Computed values

Compound, Case, Method, Remark, Electric quadrupole coupling constant C_Q of the O-17 nucleus [MHz]
low-density a-InGaZnO4 (ρ = 4.75 g/cm³), "O atom (bonded to 1 In and 2 Ga; 3.58 Å from the defect) at an O vacancy (charge +2; the missing O was bonded to 1 In and 2 Zn; nearest metals In at 2.3 Å, Zn at 2.5 Å, Zn at 2.8 Å, Ga at 3.2 Å and Ga at 3.4 Å)", HSE06 on r²SCAN geometries, such values missed their lab check; a learned potential made the glass, 4.42